First-principles data

crystal & space group & case & theory & surface formation energy [J m-2] \\
\hline
YSb3S6 & P21/m & (001) surface & r2SCAN+rVV10 & 0.3 \\